Simulation summary

Formula, System, Theory, Mg effective coordination number, Mean bond distance of Mg to its bonded neighbours [Å], Al effective coordination number, Mean bond distance of Al to its bonded neighbours [Å], Zr effective coordination number, Mean bond distance of Zr to its bonded neighbours [Å]
"layered hexagonal (held flat) AlN with Mg on 12.5% of the cation sites and Zr on 12.5% of the cation sites, with the dopants filling adjacent basal planes in turn", "no external stress, supercell composition Al36Mg6Zr6N48", r²SCAN+rVV10, 4.3, 2.001, 4.7, 1.990, 4.6, 2.048